First-principles data

| crystal | symmetry | case | functional | remark | result |
|---|---|---|---|---|---|
| intermetallic Ti2Ni | Fmmm | - | PBEsol | doubtful: it relaxed to a cell whose proportions differ from the given one's by over 8% | calculated band gap 0.00 eV |
| intermetallic Hf2Mn3Fe | R-3m | - | HSE06 | - | density of states within about 0.4 eV of the Fermi level 0.484 states/eV per atom; spin polarisation near the Fermi level -29.63 %; largest spin moment on one atom 3.304 μB |
| Pb3TeSeBr2 | P-1 | - | rev-vdW-DF2 | doubtful: it includes the strain energy of another functional's geometry | energy of formation -0.73 eV/atom |
| TiNbWAl | F-43m | (110) surface, 11.2 Å film | r2SCAN+SOC | - | work function 4.54 eV |
| Zn4Cd2S2TeSe3 | Cm | - | Stillinger-Weber (force field) | - | transverse speed of sound in a polycrystal 2.618 km/s; elastic Debye temperature 299.3 K |
| intermetallic Y2Ni2Sn | P4/mbm | (100)-oriented surface, 10.9 Å film | WC | - | density of states within about 0.2 eV of the Fermi level 0.561 states/eV per atom |
| LaSeCl | Pnma | (100)-oriented surface, 11.3 Å film | r2SCAN | - | surface energy 0.72 J/m2 |
| Hg2Zn3S2Te3 | Imm2 | (010) surface, 8.5 Å film | HSE06 | - | calculated smallest direct gap 1.352 eV |
| vacancy-ordered double perovskite Cs2TeCl6 | Fm-3m | (111) surface, 12.0 Å film | optB88-vdW | doubtful: it includes the strain energy of another functional's geometry | surface energy 0.18 J/m2 |
| intermetallic Pt4In | I4/m | (100)-oriented surface, 12.5 Å film | r2SCAN | - | surface energy 1.66 J/m2 |
| indium gallium aluminum arsenide InGa2AlAs4 | P-42m | Pb at the In position, 1 in 4 | LDA | - | calculated gap between filled and empty levels 0.000 eV |
| barium magnesium antimonide BaMg2Sb2 | I4/mmm | - | PBEsol | - | calculated widest gap near the Fermi level 0.211 eV; calculated gap between filled and empty levels 0.211 eV |
| MgSc2Mn | P4/mmm | - | LDA | doubtful: it includes the strain energy of another functional's geometry | energy of formation -0.02 eV/atom |
| intermetallic Mn2Pd3Ag6 | C2/m | - | PBEsol+DMFT | - | largest lasting moment of a d shell in the paramagnet 3.945 μB; largest instantaneous moment of a d shell 4.017 μB |
| Ca2Ag3AlSn4 | P-4m2 | neutral Ca vacancy, 30-atom cell, from the pure elements | optB88-vdW | doubtful: it includes the strain energy of another functional's geometry | defect formation energy 2.37 eV |
| intermetallic Ti2NbPd8 | C2/m | (100)-oriented surface, 13.2 Å film | LDA | doubtful: it includes the strain energy of another functional's geometry | surface energy 2.37 J/m2 |
| intermetallic SrAu2In | P6_3/mmc | (10-10)-oriented surface, 12.4 Å film | r2SCAN-L | doubtful: it includes the strain energy of another functional's geometry | surface energy 0.78 J/m2 |
| palladium | - | substitutional Ge impurity, 1 in 27 | r2SCAN+SOC | - | density of states within about 0.4 eV of the Fermi level 1.452 states/eV per atom |
| intermetallic La5Ga4Al | P4/mmm | (101)-oriented surface, 3.6 Å film | HSE06 | - | work function 3.02 eV |
| niobium molybdenum aluminum carbide NbMo3Al2C2 | P3m1 | Si at the Al position (next to 6 Al, 3 Mo and 3 Nb), 1 in 8 | r2SCAN | - | lattice constant a 3.039 Å; lattice constant c 13.46 Å; mean distance from the doped site to its 12 nearest neighbours 2.889 Å; change in volume per atom -0.725 % |
| magnesium mercury telluride MgHgTe2 | Pmn2_1 | - | PBEsol | - | bulk modulus 39 GPa |
| Cu4La2Ge3As | P4mm | Si at the Ge position (site 1 of 3), 1 in 9 | PBEsol | - | density of states within about 0.4 eV of the Fermi level 0.250 states/eV per atom |
| intermetallic Ni2Co5CuAl8 | Amm2 | - | MACE-MPA-0 (machine-learned potential) | - | energy of formation -0.57 eV/atom |
| rubidium gold sulfide RbAuS2 | P4/mbm | - | HSE12s | - | calculated band gap 2.27 eV |